First-principles data

Sc(cyclo[C(CH2)CHCHCHCH])(MeCp) adsorbed on Sc/Si-terminated ScSi(010) (axes c < a < b); rev-vdW-DF2; shortest interfacial Sc–Si bond, adsorbate Sc to surface Si: 2.81 Å; shortest scandium-scandium bond from adsorbate to surface: 3.42 Å; shortest interfacial C–Sc bond, adsorbate C to surface Sc: 2.38 Å; shortest interfacial H–Sc bond, adsorbate H to surface Sc: 2.13 Å; r_max(Sc–C), adsorbate-internal bonds: 2.64 Å; longest C-C bond length in the adsorbate: 1.50 Å